Calculated properties

Q: What does HSE06 hybrid DFT give for the scandium-vacancy pair (ScSi–VC) in 4H-SiC (4H polytype, charge 0, spin 1/2, on the hexagonal site of C and the quasi-cubic site of Si, about Cs symmetry, nucleus: Sc with 4 C at 2.13 to 2.91 Å, part of the defect, 2.84 Å from the atom with the most spin)?
A: The Voronoi atomic spin population ρ is 0.156 electrons, the s-orbital spin population in the atom's PAW sphere is 0.003 electrons, the p contribution to the site's PAW-sphere spin magnetisation is 0.013 electrons and the d-projected spin magnetization within the atom's PAW sphere is 0.099 electrons.

Q: What does r2SCAN on HSE06 geometries give for S on O's site next to a vacancy of O in monoclinic HfO2 [P21/c] (charge -1, spin 1/2, on the O site with 3 Hf at a mean 2.08 Å and the O site with 3 Hf at a mean 2.08 Å, about C1 symmetry, nucleus: Hf with 6 O at 2.03 to 2.30 Å and 1 S at 3.32 Å, 3.87 Å from the atom with the most spin) (remark: this charge is never the stable one)?
A: The Voronoi atomic spin population ρ is -0.021 electrons.

Task: estimate the r2SCAN on HSE06 geometries result for Hf on Al's site next to interstitial H in α-Al2O3 [R-3c] (charge +1, spin 1/2, about C1 symmetry, nucleus: Hf with 1 H at 1.92 Å and 6 O at 1.99 to 2.11 Å, part of the defect, 1.92 Å from the atom with the most spin) (remark: this charge is never the stable one).
Answer: Voronoi atomic spin population ρ 0.076 electrons

Task: estimate the DD-PBE0 on HSE06 geometries result for the aluminum-tungsten pair (AlZr–WHf) in ordered Hf0.5Zr0.5O2 [Pc, No. 7] (polar orthorhombic phase, Hf and Zr in alternate (001) planes, charge -3, spin 1, about C1 symmetry, nucleus: Hf with 7 O at 2.07 to 2.22 Å, 3.31 Å from the atom with the most spin).
Answer: Voronoi atomic spin population ρ 0.025 electrons